1. tetragonal SrTiO<sub>3</sub>, substitutional cadmium impurity at the titanium site (Cd<sub>Ti</sub>), net charge -2 e: r2SCAN meta-GGA (remark: such values missed their lab check, which had only other elements) strontium 3d initial-state chemical shift in binding energy, referenced to the perfect lattice and averaged over the 6 atoms in the lower-valued of 2 distinct sets lying 3.4 Å from the centre of the defect 0.05 eV, initial-state ΔE<sub>B</sub>(Sr 3d) w.r.t. perfect crystal (avg. of 2 atoms at r = 3.4 Å from defect center, higher-valued of 2 site types at this r) 0.14 eV, Ti 2p core-electron binding energy shift ΔCEBE referenced to defect-free bulk (initial-state model, mean of 6 atoms at a distance of 3.9 Å from the defect centre) -0.31 eV